Simulation summary

DFT (PBEsol) gives Y3Sc2GaN6 in C2/m an electron effective mass of 0.25 mₑ.
r2SCAN+D3(BJ)-ATM gives Mg2Ge3O8 in C2/m an electron effective mass of 0.34 mₑ.
r2SCAN meta-GGA gives ZnC4H4Se4 in C2 (remark: doubtful) an electron effective mass of 1.86 mₑ.
mBJ gives In2SnSe5 in P1 an electron effective mass of 0.33 mₑ.
r2SCAN meta-GGA predicts that CsNaLi2Sn2S4 in Cm has an electron effective mass of 0.49 mₑ.
DFT (PBEsol) predicts that Cd3ZnSe4 in P-4m2 has an electron effective mass of 0.06 mₑ.
HSE06 hybrid DFT gives CsRbAu2Br2F4 in Cm (remark: doubtful) an electron effective mass of 6.59 mₑ.
DFT (PBEsol) predicts that KTlCu2Br3Cl in P1 has an electron effective mass of 2.75 mₑ.
r2SCAN meta-GGA predicts that CuAu5As2 in I4/mmm has an electron effective mass of 0.10 mₑ.
DFT-LDA gives InSeS in P2_1/c an electron effective mass of 0.40 mₑ.
TASK gives InAsS3 in Cmc2_1 an electron effective mass of 0.42 mₑ.
HLE16 predicts that HgZnS2 in Pna21 has an electron effective mass of 0.22 mₑ.
PBEsol+D3(BJ)+SOC gives LiInS2 (lithium thioindate) in R3m an electron effective mass of 0.17 mₑ.
OFR2 predicts that Y2TaVO8 in I-4m2 has an electron effective mass of 1.55 mₑ.
DFT (PBEsol) predicts that Ti4Pt4PbSi3 in I-42m has an electron effective mass of 0.60 mₑ.
r2SCAN meta-GGA predicts that SnSi4C5 in I-4 (remark: doubtful) has an electron effective mass of 0.31 mₑ.